[DFT-PBEsol] Be4SbAsN6 (space group Cm, #8): relative permittivity εr (electronic contribution, averaged over directions) = 5.854, directionally averaged long-wavelength refractive index = 2.420